Crystal & Space group & Method & Computed energy gap [eV] \\
\hline
tetragonal GeP$_4$SiZn$_2$ & I$\bar{4}$ & DFT-HSE06 & 1.9 \\